## [ZrCl(OH)$_{2}$(H$_{2}$O)$_{3}$]+ (solvent: water), singlet with a distorted octahedral ligand arrangement
B3LYP-D4/C-PCM with no outer waters results
bond length from Zr to Cl: 2.471 Å
shortest bond length from Zr to hydroxide: 1.945 Å
longest bond length from Zr to hydroxide: 1.953 Å
shortest bond length from Zr to water: 2.262 Å
longest bond length from Zr to water: 2.295 Å